First-principles data

According to HSE06, W2IrCo [P4/mmm] has a compression modulus of 341 GPa.

According to PBEsol, ordered Ta$_{0.75}$Nb$_{0.25}$Pd [#139] has a compression modulus of 226 GPa.

At the PET-OMAD-S (machine-learned potential) level, Ca$_{2}$PdAu [#225] shows a compression modulus of 58 GPa.

At the PBEsol level, Ga$_{4}$As$_{2}$PSb [#82] shows a compression modulus of 67 GPa.

At the PET-OMat-S (machine-learned potential) level, Y2SiAlC [P4/mmm] shows a compression modulus of 93 GPa.

At the PBEsol level, RuCu$_{8}$ [#139] shows a compression modulus of 182 GPa.

According to MACE-MPA-0 (machine-learned potential), Rb$_{2}$BeO$_{2}$ [#139] has a compression modulus of 23 GPa.

According to PET-OMAD-S (machine-learned potential), MgCdZn$_{2}$TeSe$_{3}$ [#8] has a compression modulus of 51 GPa.

At the PBEsol+D3(BJ) level, MgCuP [#216] shows a compression modulus of 98 GPa.

According to PET-OMat-S (machine-learned potential), Mg2Cd2S3Te [Cmmm] has a compression modulus of 67 GPa.

At the HSE06 level, CaMgPtGaO6 [R3] shows a compression modulus of 182 GPa.

According to HSE06, Mg$_{2}$Bi$_{2}$S$_{4}$IBr [#8] has a compression modulus of 35 GPa.

At the PBEsol level, NaLi$_{2}$H$_{3}$I$_{2}$ClBr$_{3}$ [#1] shows a compression modulus of 10 GPa.

At the rVV10 level, Ga$_{2}$Al$_{2}$TeSe$_{5}$ [#8] shows a compression modulus of 36 GPa.

At the PBEsol level, Ga$_{2}$Al$_{3}$P$_{4}$As [#44] shows a compression modulus of 83 GPa.

According to PBEsol, FePtCu$_{2}$ [#99] has a compression modulus of 193 GPa.

At the GAM level, HfPtNiSi$_{2}$ [#119] shows a compression modulus of 213 GPa.

At the PET-OMat-S (machine-learned potential) level, In$_{2}$AlGaN$_{3}$Sb [#6] shows a compression modulus of 90 GPa.

According to rVV10, B$_{3}$P$_{2}$N [#63] has a compression modulus of 84 GPa.

According to PBEsol, NaRbBi$_{2}$S$_{4}$ [#5] has a compression modulus of 20 GPa.

According to SevenNet-l3i5 (machine-learned potential), SrMgGa$_{2}$ [#160] has a compression modulus of 26 GPa.

At the PET-OMat-S (machine-learned potential) level, NiCuIn [F-43m] shows a compression modulus of 94 GPa.

At the HSE06 level, Mg2Al5In [C222] shows a compression modulus of 63 GPa.

At the PBEsol level, CaMgIn$_{2}$ [#225] shows a compression modulus of 42 GPa.

At the MACE-MPA-0 (machine-learned potential) level, BAl$_{3}$N$_{2}$As$_{2}$ [#8] shows a compression modulus of 117 GPa.

According to MACE-MPA-0 (machine-learned potential), Cs$_{2}$SiCl$_{6}$ [#225] has a compression modulus of 8 GPa.

At the SevenNet-0 (machine-learned potential) level, MgGa$_{2}$ [#166] shows a compression modulus of 45 GPa.

According to PET-OMAD-S (machine-learned potential), BaCaMg [#129] has a compression modulus of 14 GPa.

At the PBEsol level, LaTi$_{2}$Zn [#123] shows a compression modulus of 71 GPa.

At the PBEsol level, Y$_{2}$PtAu [#123] shows a compression modulus of 108 GPa.

At the HSE06 level, TiCoPtAl [#119] shows a compression modulus of 208 GPa.

At the MACE-MPA-0 (machine-learned potential) level, Mo$_{2}$W$_{7}$ [#164] shows a compression modulus of 353 GPa.